Calculated properties

| compound | system | theory | remark | result |
|---|---|---|---|---|
| amorphous SiO2 with 4.1 OH per nm² | reaction O-H* + WF6 → O-WF5* + HF at a full inhibitor layer of bis(dimethylamino)dimethylsilane (bound by SiMe2(NMe2)2 + H* → SiC4H12N* + C2H7N; 2.1 per nm²), less one molecule per cell,, 1.45 nm² cell | r²SCAN+rVV10 | one patch of a glass that a learned potential made; the reference layer relaxed to a lower form; the slab has a lower form | TS bond length of the reacting H–F pair 1.19 Å; TS bond length of the reacting W–O pair 1.94 Å; rTS(O–H), shortest of 3 reacting contacts 1.00 Å; longest of 3 reacting O–H distances in the TS geometry 1.64 Å; TS bond length of the reacting W–F pair 2.16 Å |
| amorphous Al₂O₃ film surface with an areal OH density of 7.2/nm² | reaction O-H* + WF6 → O-WF5* + HF at a full inhibitor layer of acetic acid (bound by AcOH + OH* → C2H3O2* + H2O; 5.4 per nm²), less one molecule per cell,, 1.11 nm² supercell | r²SCAN+rVV10 | one patch of a glass that a learned potential made; the reference layer relaxed to a lower form; the slab has a lower form | TS bond length of the reacting H–F pair 1.05 Å; TS bond length of the reacting W–O pair 2.21 Å; TS bond length of the reacting O–H pair 1.34 Å; TS bond length of the reacting W–F pair 2.38 Å |